Computed values

r²SCAN+rVV10 gives rhombohedral LaAg3Se3 (space group R-3, #148) a shear elastic modulus of 20 GPa and a tensile modulus of 52 GPa. r2SCAN predicts that TiGe3O8 (space group C2/m) has a bulk modulus B_0 of 247 GPa. r2SCAN gives the (21-30) surface of ScTaGe (space group P-62m) a surface formation energy of 1.94 J/m^2. r2SCAN predicts that triclinic Na3CuAl4O8 (space group P1, #1) has a volume of 11.9 Å³ per atom.